First-principles data

We ran r²SCAN on TlAl(CO3)2 (R-3) and found that its net moment is 0.00 μB/atom.
When ScZrF₆ (Fm3̄m, #225) is calculated with PBE, the net moment is 0.12 μB/atom.
We ran r2SCAN+rVV10 on BaNiSb (P-6m2) (remark: the magnetic order is undecided) and found that its net moment is 0.06 μB/atom.
When Ba₂NiO₃ (Cmcm, #63) is calculated with r2SCAN+U, the net moment is 0.00 μB/atom.
When LiLaAgZn (F4̄3m, #216) is calculated with r²SCAN, the net moment is 0.00 μB/atom.
We ran r²SCAN on KNaCo₄As₄ (P4/mmm, #123) and found that its net moment is 0.00 μB/atom.
We ran r²SCAN on EuTa₂O₆ (P4/mmm, #123) and found that its net moment is 0.00 μB/atom.
When Nb₅Ir₅Ga₃As₂ (I4̄m2, #119) is calculated with r²SCAN, the net moment is 0.00 μB/atom.